[rev-vdW-DF2] Mo substituted for one N atom in the top plane of the N-terminated ε-TaN(10-11) surface, relaxed Mo position: off-site: perpendicular height of molybdenum measured from the outermost atoms of the clean surface = 0.68 Å, Mo off-centering distance = 1.23 Å, shortest d(Mo–N) = 2.19 Å, shortest d(Mo–Ta) = 2.51 Å, Bader charge on Mo = -0.23 e, maximum host-atom displacement = 0.14 Å